{"compound": "one tantalum atom on an unsupported 1T-phase HfSe2 monolayer with one selenium vacancy on the upper side", "system": "at the transition state for passing through", "method": "r2SCAN+rVV10", "remark": "the spin state depends on the k-mesh", "Hirshfeld-partitioned spin magnetization on Ta [μB]": 1.01, "spin moment of the whole cell (N↑ − N↓) [μB]": 1}
{"compound": "free-standing monolayer 1H-MoS2 with one Re_Mo substitutional defect and one adsorbed Ta atom", "system": "where it lands", "method": "r2SCAN+rVV10", "Hirshfeld-partitioned spin magnetization on Ta [μB]": 0.00, "spin moment of the whole cell (N↑ − N↓) [μB]": 0}